Formula	Symmetry	Case	Theory	Result
Hf3P2S3	P-62m	+1% biaxial strain in the (0001) plane	MACE-MPA-0 (machine-learned potential)	strain-induced change in total energy 3.202 meV/atom; average of the two in-plane principal stresses (tension taken as positive) 2.651 GPa
Ruddlesden-Popper Sr₂SnO₄	I4/mmm, No. 139	+2% biaxial strain in the (001) plane, other dimensions held	CHGNet 0.3.0 (machine-learned potential)	strain-induced change in total energy 7.718 meV/atom; average of the two in-plane principal stresses (tension taken as positive) 3.760 GPa
SnGeO₂	P4/nmm, No. 129	+3% biaxial strain in the (001) plane	rev-vdW-DF2	strain-induced change in total energy 15.35 meV/atom; average of the two in-plane principal stresses (tension taken as positive) 5.030 GPa
Ru₅Si₃	Pbam, No. 55	+0.8% biaxial strain in the (001) plane	PBEsol	strain-induced change in total energy 1.827 meV/atom; average of the two in-plane principal stresses (tension taken as positive) 3.054 GPa
Ga₅P₂As₃	Imm2, No. 44	+2% uniaxial strain along [010], other dimensions held	PBEsol	strain-induced change in total energy 3.635 meV/atom; axial stress under uniaxial loading (tensile positive) 2.807 GPa
FeSi-type RuSi	-	+3% biaxial strain in the (001) plane	AM05	strain-induced change in total energy 23.15 meV/atom; average of the two in-plane principal stresses (tension taken as positive) 9.247 GPa
Ti₅W₃C₄	R3m, No. 160	+1% biaxial strain in the (0001) plane	PET-MAD-S 1.6 (machine-learned potential)	strain-induced change in total energy 2.989 meV/atom; average of the two in-plane principal stresses (tension taken as positive) 3.709 GPa
Ag₂Cu₃Se₄	P4̄3m, No. 215	-0.8% biaxial strain in the (001) plane	PBEsol	strain-induced change in total energy 0.381 meV/atom; average of the two in-plane principal stresses (tension taken as positive) -0.340 GPa
alpha-quartz SiO2	P3221	+1.5% uniaxial strain along [1-100]	PBEsol	strain-induced change in total energy 0.363 meV/atom; axial stress under uniaxial loading (tensile positive) 0.982 GPa
Ti₂SiGe₃	C222, No. 21	+2% biaxial strain in the (001) plane, other dimensions held	MACE-MPA-0 (machine-learned potential)	strain-induced change in total energy 11.19 meV/atom; average of the two in-plane principal stresses (tension taken as positive) 5.404 GPa
MgZnO₂	R3m, No. 160	+2.4% uniaxial strain along [11-20], other dimensions held	PET-OMat-S (machine-learned potential)	strain-induced change in total energy 4.362 meV/atom; axial stress under uniaxial loading (tensile positive) 4.680 GPa
Hg₂SeS	P4̄m2, No. 115	-3.6% biaxial strain in the (100) plane, other dimensions held	Stillinger-Weber (force field)	strain-induced change in total energy 30.71 meV/atom; average of the two in-plane principal stresses (tension taken as positive) -5.441 GPa
ScCu2GaO4	P-3m1	-1.5% biaxial strain in the (0001) plane	r2SCAN	strain-induced change in total energy 4.478 meV/atom; average of the two in-plane principal stresses (tension taken as positive) -4.149 GPa
Sr2HfTiO6	Amm2	-3% uniaxial strain along [010], other dimensions held	PBE	strain-induced change in total energy 10.67 meV/atom; axial stress under uniaxial loading (tensile positive) -8.419 GPa
FeCoSi	P3̄m1, No. 164	-1.2% biaxial strain in the (0001) plane	PET-OMat-S (machine-learned potential)	strain-induced change in total energy 4.447 meV/atom; average of the two in-plane principal stresses (tension taken as positive) -5.692 GPa
TaTi₃Si₄	Pmmm, No. 47	+0.5% biaxial strain in the (100) plane	PET-OMat-S (machine-learned potential)	strain-induced change in total energy 0.425 meV/atom; average of the two in-plane principal stresses (tension taken as positive) 0.881 GPa